Within PBE, N on the O site in MgO in I4/mmm (under -1.2% of biaxial strain in the (001) plane, 1 in 16) is found to have a total spin moment ms of the cell of 1 μ_B and a maximum atom-resolved spin moment of 0.463 μ_B.
Within PBE+D3(BJ), Pb on the Ga site (site 2 of 2) in GaInSe2 in P3m1 (1 in 8) (remark: doubtful: the moment doesn't fit the electron count, so bands are partly filled on this k-mesh) is found to have a total spin moment ms of the cell of 0.556 μ_B and a maximum atom-resolved spin moment of 0.077 μ_B.
Within PBEsol, a neutral Al vacancy (site 2 of 3) in ScGaAl6N8 in C2/m (48-atom cell) (remark: doubtful) is found to have a total spin moment ms of the cell of 1.039 μ_B.
Within LAK, Li on the Mg site in ZnMgO2 in R3m (under +0.8% of biaxial strain in the (0001) plane ({111} on the underlying cubic axes), 25% Li) is found to have a total spin moment ms of the cell of 1 μ_B and a maximum atom-resolved spin moment of 0.275 μ_B.
Within PBE+D3(BJ), P on the S site (site 3 of 4) in ZrHfS4 in P-3m1 (1 in 24) (remark: doubtful) is found to have a total spin moment ms of the cell of 0.113 μ_B and a maximum atom-resolved spin moment of 0.018 μ_B.
Within PBE, a neutral Zn vacancy defect in Zn4Te3S in P-43m (32-atom cell) (remark: doubtful: the moment doesn't fit the electron count, so bands are partly filled on this k-mesh) is found to have a total spin moment ms of the cell of 0.889 μ_B and a maximum atom-resolved spin moment of 0.177 μ_B.
Within PBEsol, a neutral N self-interstitial in Nb2Li16N8O in R-3 (27-atom cell) is found to have a total spin moment ms of the cell of 1 μ_B and a maximum atom-resolved spin moment of 0.385 μ_B.
Within rev-vdW-DF2, neutral antisite W on the S sublattice in WSSe in P-6m2 (24-atom cell) is found to have a total spin moment ms of the cell of 1.999 μ_B and a maximum atom-resolved spin moment of 1.253 μ_B.
Within PBE+rVV10L, As on the Se site in β-InSe (1 in 16) (remark: doubtful: the moment doesn't fit the electron count, so bands are partly filled on this k-mesh) is found to have a total spin moment ms of the cell of 0.556 μ_B and a maximum atom-resolved spin moment of 0.055 μ_B.
Within HSE06, neutral antisite vanadium on the W sublattice in VWS4 in Amm2 (under -3% of biaxial strain in the (10-10) plane, 24-atom cell) is found to have a total spin moment ms of the cell of 4.759 μ_B and a maximum atom-resolved spin moment of 0.963 μ_B.
S substituting for N in Sr2CN2Cl2 in C2/m (12.5% S) was studied in PBE, where its total spin moment ms of the cell equals 1 μ_B and its maximum atom-resolved spin moment equals 0.383 μ_B.
Within optB86b-vdW, a neutral Al vacancy defect in AlGa2N3 in Imm2 (30-atom cell) is found to have a total spin moment ms of the cell of 3 μ_B and a maximum atom-resolved spin moment of 0.425 μ_B.